Calculated properties

compound  symmetry  method  hyperbolic bandwidth [eV]  chroma  L* value  colour coordinate a*  colour coordinate b*  minimum plasma energy over polarizations [eV]
CoInSc$_{2}$  P4/mmm  r²SCAN+rVV10  0.00  5  73  0.00  -5  3.12
AgSbTe$_{2}$  R-3m  r2SCAN  0.00  3  90  -2  -2  2.74